gaseous PbH, name: lead monohydride | CCSD(T)//ωB97X-D3(BJ) (remark: not checked against measurements) | vertical ionization energy 7.25 eV | adiabatic ionization energy 7.25 eV | vertical electron affinity 0.86 eV | adiabatic electron affinity 0.88 eV | anion vertical detachment energy 0.87 eV